Computed values

When an O atom (neighbours In at 2.06 Å (which has 3 O), Ga at 2.12 Å (5 O), In at 2.15 Å (6 O), In at 2.34 Å (5 O); 3.04 Å from the defect) at an O vacancy (charge +1; the missing O was bonded to 1 In, 1 Ga and 1 Zn; nearest metals In at 1.8 Å, Zn at 2.0 Å, Ga at 2.8 Å, In at 3.6 Å and Zn at 4.0 Å) in low-density amorphous InGaZnO4 (4.75 g/cm³) is calculated with HSE06 on r2SCAN geometries (remark: not checked against measurements; a learned potential made the glass; this form is never the stable one in HSE06), the ¹⁷O isotropic hyperfine coupling constant is -31.0 MHz, the principal ¹⁷O hyperfine coupling constant of smallest magnitude is -17.8 MHz, the ¹⁷O hyperfine tensor eigenvalue of second-largest magnitude is -18.1 MHz and the largest-magnitude principal value of the ¹⁷O hyperfine tensor is -57.1 MHz.